{"formula": "Ba3V4O13", "sg": "C2/c", "case": "(20-1) surface, ending in O over O and VO3, from the bulk band edges", "xc": "HSE", "E_vac − E_VBM [eV]": 8.54}
{"formula": "zavaritskite (BiOF)", "case": "(1 0 1) slab, F-terminated, with O beneath, from the bulk band edges", "xc": "r²SCAN", "E_vac − E_VBM [eV]": 7.00}
{"formula": "Cs4B9S9(1 -1 0) surface", "sg": "P-1, triclinic", "case": "S-terminated, with Cs beneath, from the bulk band edges", "xc": "HSE", "E_vac − E_VBM [eV]": 5.51}
{"formula": "CaCu2S2(10-12) surface", "sg": "P-3m1, trigonal", "case": "S-terminated, with Cu beneath, from the bulk band edges", "xc": "HSE", "E_vac − E_VBM [eV]": 4.91}